{"formula": "Cr impurity at the (112̄2) symmetric tilt boundary with [11̄00] tilt axis in hexagonal close-packed Ru", "case": "solute swapped for a Ru atom 1.2 Å from the plane of the boundary, one per 0.95 nm² of boundary area", "xc": "DFT (r2SCAN)", "remark": "this method missed its lab check", "ΔE_seg (bulk Ru substitutional reference, negative = exothermic segregation) [eV]": -0.07}
{"formula": "tetragonal Ti₂CN", "sg": "#141", "case": "V_N–Cl complex, Cl next to 6 Ti, 8 C and 4 N", "xc": "PBEsol on rescaled r2SCAN geometries", "remark": "not checked against measurements; the lowest interstitial has a host atom off its site, which may take a high barrier to reach; in the undisturbed crystal it would dissolve less, bind to vacancies much more strongly and perhaps move faster; the small cell strains the interstitial, raising its energy", "Eb of interstitial Cl to the vacancy (no ZPE, Eb > 0 for attraction) [eV]": 5.47, "trapping energy of interstitial chlorine at the vacancy (positive if trapping is favourable, including r2SCAN zero-point energy) [eV]": 5.47}
{"formula": "Ga-Zn-O in the amorphous phase (Ga:Zn at. ratio 1:2)", "case": "O atom (neighbours Ga at 1.88 Å (which has 4 O), Zn at 1.98 Å (4 O), Zn at 2.00 Å (4 O), Zn at 2.04 Å (4 O)), quenched, defect-free, sample ID 6", "xc": "DFT (r2SCAN)", "remark": "not checked against measurements; a learned potential made the glass", "initial-state O 1s core-level binding energy shift relative to the O average in the defect-free film [eV]": 0.89}
{"formula": "uncovered (0001) face of titanium", "case": "surface Ti atom (bonded to 9 Ti, and to 3 C, O and Mo of the adsorbate; 0.1 Å above the adsorbate-free surface's top heavy atom) beside reacted Mo(CO)6 (split into C4MoO4 (on Ti), C (on Ti), O (on Ti) and CO (on Ti)), surface coverage 0.84 nm⁻²", "xc": "RPBE ΔSCF on r2SCAN+rVV10 geometries", "remark": "its lab check passed, but had no case like this; other products may be lower", "Ti 2p3/2 core-level binding energy (CLBE, Fermi-level reference, aligned to one measured peak) [eV]": 454.05, "EB(Ti 2p3/2) − EB(substrate Ti 2p3/2) [eV]": 0.31}
{"formula": "the gas-phase dissociative electron attachment e⁻ + LaCp2(SH) → LaCp(SH)⁻ + Cp", "xc": "ωB97M-V//ωB97X-D3(BJ)", "remark": "not checked against measurements", "minimum energy thermochemically required for the reaction at 0 K [eV]": 3.77}
{"formula": "the reaction SiCl2* → SiCl* + Cl* on Si-terminated Mo3Si(110) precovered with 14.8 Si per nm²", "case": "1.35 nm² cell", "xc": "r2SCAN+rVV10//rev-vdW-DF2", "remark": "the same calculation in rev-vdW-DF2 missed its lab check on clean surfaces' barriers; the surface itself rearranges; the layer rearranges into a higher form than its reference, and a lower one may exist; the layer has a lower arrangement that the search missed", "activation barrier for the back reaction starting from separately adsorbed products [eV]": 0.44}
{"formula": "Ni substitutional for Cu at the θ-CuAl₂ (211) twin boundary", "case": "solute concentration at the boundary of 1 atom/0.74 nm²", "xc": "DFT-PBEsol", "remark": "not checked against measurements", "ΔE_seg for the lowest-energy segregation site, bulk CuAl₂ substitutional reference (negative = attractive) [eV]": -0.17}
{"formula": "otherwise H-covered Si(001)-2×1", "case": "band of the Si-Cl stretch of Cl bonded to Si (one mode per cell) at the reacting site before the step Cl* + H* → HCl(g) (with both atoms from the first of two neighbouring top atoms that aren't dimerised (SiH-Cl and SiH-H); each site atom also has an outer H), 2.4 nm² cell", "xc": "rev-vdW-DF2", "avg. bond length (stretching bonds) [Å]": 2.090}
{"formula": "a Si dangling bond (backed by three N) with Sb in place of the Si near the interface of Si3N4 on the polar faces of GaN", "case": "5.1 Å into the amorphous Si3N4 from interface 2, the N face, (000-1), of GaN against Si3N4", "xc": "hybrid DFT (HSE06)", "remark": "one site in one model", "spin-only total magnetic moment of the supercell, charge state -1 [Bohr magnetons]": 1, "shortest bond length of the Sb atom, to N, charge state -1 [Å]": 2.056, "IAO atomic charge of Sb for the defect in charge state -1 [e]": 0.87, "largest atomic Hirshfeld spin population, on Sb, charge state -1 [Bohr magnetons]": 0.56}
{"formula": "α-Ga₂O₃ (R-3c) with Zr at 3.12% of the Ga positions and a dopant density of 1.3 × 10²¹ /cm³", "case": "non-SOC calculation, ordered array of neutral impurities, host at its undoped r2SCAN lattice constants", "xc": "LAK on r2SCAN geometries", "remark": "not checked against measurements", "band velocity at EF normalised to the undoped value after correction for band folding by the dopant array": 0.94, "unfolded-band spectral weight at kF [%]": 92, "Zr-projected weight of the band at EF [%]": 3.6, "fraction of the band on the replaced host atom prior to doping, at the Fermi surface [%]": 1.7}
{"formula": "an extra Ir atom in amorphous La2Hf2O7", "case": "charge 0, mean over cells", "xc": "DFT (r2SCAN)", "remark": "not checked against measurements; a learned potential made the glass", "effective migration barrier over 10 Å, measured from the lowest site [eV]": 2.15}
{"formula": "tungsten (110) (clean starting surface, added oxygen coverage 14.2 nm⁻²)", "case": "recoil ejection of O from the surface, 0.85 nm² slab at 0 K, outermost O with 3 bonds to substrate W, launched at 7.217 eV along the outward normal, single run", "xc": "r2SCAN molecular dynamics", "force on O at 6.04 fs (positive back toward the surface) [eV/Å]": 5.84, "force on O at 13.99 fs (positive back toward the surface) [eV/Å]": 5.28, "force on O at 26.02 fs (positive back toward the surface) [eV/Å]": 1.65, "force on O at 43.04 fs (positive back toward the surface) [eV/Å]": 0.57, "force on O at 64.04 fs (positive back toward the surface) [eV/Å]": 0.13}